Calculated properties

With HSE06 hybrid DFT, we obtain for phosphorus incorporated on the sulfur sublattice (3-fold site) in Bi5S8 (space group F-43m, No. 216) (1 in 16) (remark: doubtful: the cells may differ in a second way, such as a distortion that only some of them made, so their differences needn't come from the stated change) a density of states within about 0.4 eV of the Fermi level of 0.189 states/eV per atom. With DFT-LDA, we obtain for the neutral sulfur self-interstitial in Y5S7 (space group C2/m, No. 12) (36-atom cell) a density of states within about 0.4 eV of the Fermi level of 0.094 states/eV per atom.